According to optB88-vdW//rev-vdW-DF2, the reaction SiH4* + Cl* → SiH3* + HCl* on Ru/Si-terminated CsCl-type RuSi(110) precovered with 7.2 Cl per nm² (0.97 nm² cell) (remark: not checked against measurements; the surface itself rearranges; the layer rearranges into a higher form than its reference, and a lower one may exist; an adsorbed state may be short-lived) has a ΔEr (each adsorbed species calculated separately) of 0.23 eV.
At the r2SCAN+rVV10//rev-vdW-DF2 level, PF* + * → F* + P* on Pt(111), with * a surface site (remark: not checked against measurements) shows a ΔEr (each adsorbed species calculated separately) of 1.29 eV.
According to optB88-vdW//rev-vdW-DF2, the decomposition of surface-bound CH3N(C)CHCH(O)N(CH2)CH3 to surface-bound CH3N(C)CHCH(O)N(CH)CH3 and hydrogen adatom on Co(0001) (remark: not checked against measurements) has a ΔEr (each adsorbed species calculated separately) of -0.01 eV.
At the RPBE//rev-vdW-DF2 level, the reaction Hf(N(CH3)2)3(NH2)* + H* → Hf(N(CH3)2)2(NH2)* + HN(CH3)2* on Hf/N-terminated HfN(100) (remark: this method puts whole depositions too far uphill) shows a ΔEr (each adsorbed species calculated separately) of 1.24 eV.
At the ωB97M-V//r2SCAN+rVV10 level, the etch step F2(g) → 2 F (together on the site's own Si), with the surface's Ge-Si and Si-H parted, and Ge-H formed (the first reaction of F2 near the Si-Ge dimer bond of (*Ge)2(*GeH)SiH) on Si0.5Ge0.5(100)-(2×1), with one H on each dimer atom (near the site: one Ge atom starts bonded to H at 1.54, Si at 2.40, Si at 2.41, Si at 2.44 Å, 1.22 nm² cell) (remark: not checked against measurements; one random arrangement of the alloy; other bonds change too) shows an energy of the product relative to the separated reactants of -7.42 eV.
According to r2SCAN+rVV10//rev-vdW-DF2, the reaction Ru(CH2CHCHCH2)(PhEt)* + O* → Ru(CH2CHCHCH2)* + cyclo[C(CH2CH3)(O)CHCHCHCHCH]* on Ru(0001) (PhEt: ethylbenzene) (remark: this method puts whole depositions too far uphill; a bond is so stretched that an adsorbate may be little more than its pieces) has a ΔEr (each adsorbed species calculated separately) of 0.46 eV.
According to RPBE//rev-vdW-DF2, H loss from cyclo[C(CH2CH3)(SiH)CHCHCHCH]* to the surface, giving cyclo[C(CH2CH3)(Si)CHCHCHCH]* + H*, on Co/Si-terminated CoSi2(110) (remark: not checked against measurements) has a ΔEr (each adsorbed species calculated separately) of -0.37 eV.
At the rev-vdW-DF2 level, SiBr2I2(a) → SiBr2I(a) + I(a) on the Si-terminated (110) face of Mo5Si3 (remark: not checked against measurements) shows a ΔEr (each adsorbed species calculated separately) of -0.47 eV.
At the r2SCAN+rVV10//rev-vdW-DF2 level, Al(C2H5)2I* → Al(C2H5)2* + I* on Al/Cu-terminated η2-CuAl(001) (axes b < c < a) (remark: this method puts whole depositions too far uphill) shows a ΔEr (each adsorbed species calculated separately) of 0.11 eV.
At the rev-vdW-DF2 level, CH2CHCH2* → CH2CHCH* + H* on N/Ti-terminated TiN(100) (remark: not checked against measurements) shows a ΔEr (each adsorbed species calculated separately) of 1.73 eV.
According to rev-vdW-DF2//r2SCAN+rVV10, the reaction AsH2* + H* → AsH* + H2(g) (elimination from an adsorbed fragment; the group's H leaves with the other site's H) at the two atoms of one dimer (Ge-AsH2 and Ge-H) on otherwise H-passivated Ge(001)-2×1 surface (2.56 nm² cell) (remark: not checked against measurements; the path's product lies well above the lowest) has a net reaction energy to the desorbed, separated products of 1.56 eV, a reaction energy, final state = products on the surface before desorption of 1.51 eV and an energy of desorption of the gaseous product of 0.05 eV.
According to rev-vdW-DF2, the surface step RuHCl3* + H* → RuCl3* + H2* on the Al/Ru-terminated (110) face of RuAl (remark: this method puts whole depositions too far uphill) has a ΔEr (each adsorbed species calculated separately) of 0.66 eV.
At the r2SCAN+rVV10 level, the reaction Si-O + NH3 → Si-NH2 + H-O of one molecule with one Si-O bond in amorphous ZrSiO4 (at one 1.64 Å bond picked for a low transition state, with the attacked Si bonded to 4 O, and the leaving O to 1 Si and 2 Zr at angles of 100° and 137° to the bond) (remark: this method missed its lab check on reaction energies; a learned potential made the glass; other bonds change too; the search is unsure in glasses with a metal) shows a ΔE_rxn (vs. free molecule + empty glass, negative = favourable) of -0.21 eV.
According to RPBE//rev-vdW-DF2, the reaction H2* → 2 H* on Al-terminated γ-TiAl(110) precovered with 8.8 H per nm² (1.37 nm² cell) (remark: not checked against measurements) has a ΔEr (each adsorbed species calculated separately) of -0.21 eV.
At the rev-vdW-DF2 level, the dissociation of CH2N* into HCN* and H* on the Al-terminated θ-CuAl2(001) surface precovered with 8.2 N atoms/nm² (1.46 nm² cell) (remark: not checked against measurements; the surface itself rearranges; the layer rearranges into a higher form than its reference, and a lower one may exist; the layer rearranges into a lower form than its reference; the layer has a lower arrangement that the search missed; the search may have missed a lower arrangement of the layer; may include a further rebuilding of the surface) shows a ΔEr (each adsorbed species calculated separately) of 0.62 eV.
According to r2SCAN on r2SCAN+rVV10 geometries, the reaction Si-Si + NH3 → Si-NH2 + H-Si of one molecule with one Si-Si bond in amorphous SiO_x network with stoichiometry x = 1.75 (represented by Si40O70) (at one 2.37 Å bond picked for a low transition state, with the attacked Si bonded to 3 O and 1 Si, and the leaving Si to 3 O and 1 Si at angles of 107°, 110° and 112° to the bond) (remark: the same calculation in r2SCAN+rVV10 missed its lab check on reaction energies; the glass is a bond-switching model) has a ΔE_rxn (vs. free molecule + empty glass, negative = favourable) of -0.49 eV.
At the rev-vdW-DF2 level, the reaction CCH2CHCCCHCHC* + O* → CCHCHCCCHCHC* + OH* on Ir(100) (remark: not checked against measurements) shows a ΔEr (each adsorbed species calculated separately) of -0.20 eV.
At the rev-vdW-DF2//r2SCAN+rVV10 level, the reaction CH3* + H* → CH4(g) (recombinative desorption) at two bonded surface atoms (In-CH3 and Sb-H) on otherwise clean (110)-oriented InSb surface (1.80 nm² cell) (remark: not checked against measurements) shows a net reaction energy to the desorbed, separated products of -0.78 eV, a reaction energy, final state = products on the surface before desorption of -0.92 eV and an energy of desorption of the gaseous product of 0.14 eV.
At the rev-vdW-DF2//r2SCAN+rVV10 level, the reaction O-H* + O-Zr(C5H5)(NMe2)2* → (O)2Zr(C5H5)(NMe2)* + HNMe2 (later ligand exchange; following O-H* + ZrCp(NMe2)3 → O-Zr(C5H5)(NMe2)2* + HNMe2; the grafted Zr is bonded to one O and one OH of the surface) on hydroxylated (0001) slab of hexagonal La2O3 bearing 10.0 OH per square nanometer of surface (1.20 nm² cell) (remark: not checked against measurements) shows a ΔE_rxn (separated products, best site found) of -0.18 eV.
According to rev-vdW-DF2, the reaction Al(CH3)3I* → Al(CH3)3* + I* on Al-terminated D023-ZrAl3(110) (remark: this method puts whole depositions too far uphill; an adsorbate has partly split) has a ΔEr (each adsorbed species calculated separately) of -0.69 eV.
According to r2SCAN+rVV10, the etch step HBr(g) → Br (on 2 Ga) + H (on 1 O) (HBr splitting its H-Br bond, starting over Ga and O) on unpassivated β-Ga2O3 (010) surface (1.37 nm² cell) (remark: not checked against measurements; the surface is metastable, as it has a lower form) has an energy change on forming the product from the separated reactants of -2.85 eV and an energy of the same dissociation from the separated reactants to its lowest product found, which may be bonded otherwise than in the equation of -2.95 eV.
According to rev-vdW-DF2 on r2SCAN+rVV10 geometries, the reaction Al-O + H2 → Al-H + H-O of one molecule with one Al-O bond in LaAlO3 (amorphous) (at one 1.78 Å bond picked for a low transition state, with the attacked Al bonded to 4 O, and the leaving O to 3 Al and 1 La at angles of 91°, 92° and 175° to the bond) (remark: the same calculation in r2SCAN+rVV10 missed its lab check on reaction energies; a learned potential made the glass; other bonds change too; the search is unsure in glasses with a metal; the attacked bond doesn't fully break) has a ΔE_rxn (vs. free molecule + empty glass, negative = favourable) of 0.63 eV.
According to optB88-vdW//rev-vdW-DF2, the reaction NH3* + F* → NH2* + HF* on Si/Ti-terminated C54-TiSi2(131) (axes a < b < c) (remark: not checked against measurements) has a ΔEr (each adsorbed species calculated separately) of 1.60 eV.
According to rev-vdW-DF2//r2SCAN+rVV10, the reaction SiH2Cl* → SiH2* + Cl* (decomposition of an adsorbed fragment; the group's Cl moves to a surface Si atom that is three or more bonds from its site, and its Si atom bonds to a surface Si atom that is two bonds from its site) at the two atoms of one dimer (Si-SiH2Cl and Si-Cl) on otherwise clean Si(001)-2×1 with one P atom replacing the atom at the nearest equivalent top site not bonded to the site (2.36 nm² cell) (remark: not checked against measurements; the reference surface relaxed to a lower form) has a reaction energy to the product, at the best site found of -0.70 eV.
According to rev-vdW-DF2, the reaction N2H4* → NH2NH* + H* on Mo(110) precovered with 2.3 acac per nm² (1.75 nm² cell, acac: acetylacetonate) (remark: not checked against measurements; the layer has a lower arrangement that the search missed) has a ΔEr (each adsorbed species calculated separately) of -0.77 eV.
At the rev-vdW-DF2 level, CCCHCHCC* → CCHCHCC* + C* on Rh(100) (remark: not checked against measurements) shows a ΔEr (each adsorbed species calculated separately) of -0.12 eV.
According to r2SCAN+rVV10, the reaction Si-Si + CH3OH → Si-OCH3 + H-Si of one molecule with one Si-Si bond in amorphous hydrogenated silicon carbide (a-SiC:H) containing 42 at.% hydrogen (Si40C44H60 model) (at one 2.39 Å bond picked for a low transition state, with the attacked Si bonded to 2 C and 2 Si, and the leaving Si to 1 H, 2 C and 1 Si at angles of 98°, 116° and 116° to the bond) (remark: this method missed its lab check on reaction energies; the glass is a bond-switching model) has a ΔE_rxn (vs. free molecule + empty glass, negative = favourable) of -0.38 eV.
According to r2SCAN+rVV10//rev-vdW-DF2, the reaction H2* → 2 H* on Si-terminated MnP-type RhSi(011) (axes b < a < c) precovered with 18.9 F per nm² (1.58 nm² cell) (remark: not checked against measurements; the surface itself rearranges; the layer rearranges into a lower form than its reference; an adsorbed state may be short-lived; the layer has a lower arrangement that the search missed; may include a further rebuilding of the surface) has a ΔEr (each adsorbed species calculated separately) of 2.78 eV.
According to r2SCAN+rVV10//rev-vdW-DF2, the carbon-depositing step CCC* → C2* + C* on mixed aluminum/cobalt-terminated CoAl(110) (remark: not checked against measurements; the energy of spin polarization is rev-vdW-DF2's; the program warned about an electronic state; the slab's lower magnetic state isn't used) has a ΔEr (each adsorbed species calculated separately) of -0.11 eV.
According to r2SCAN+rVV10, the reaction Si-O + HBr → Si-Br + H-O of one molecule with one Si-O bond in amorphous HfSiO4 (at one 1.6 Å bond picked as typical, with the attacked Si bonded to 4 O, and the leaving O to 2 Si at an angle of 131° to the bond) (remark: this method missed its lab check on reaction energies; a learned potential made the glass; the search is unsure in glasses with a metal; the molecule splits at another bond first; the attacked bond doesn't fully break) has a ΔE_rxn (vs. free molecule + empty glass, negative = favourable) of 1.54 eV.
At the r2SCAN+rVV10//rev-vdW-DF2 level, the reaction Ni(CH2CHCH)* → Ni* + CH2CHCH* on Al-terminated Ni2Al3(10-11) (remark: this method puts whole depositions too far uphill) shows a ΔEr (each adsorbed species calculated separately) of 0.29 eV.
According to r2SCAN+rVV10//rev-vdW-DF2, the reaction SiH3Cl* → SiH3* + Cl* on Ni/Si-terminated NiSi(111) precovered with 8.6 CO per nm² (1.16 nm² cell) (remark: not checked against measurements; the surface itself rearranges; the layer rearranges into a higher form than its reference, and a lower one may exist) has a ΔEr (each adsorbed species calculated separately) of -0.31 eV.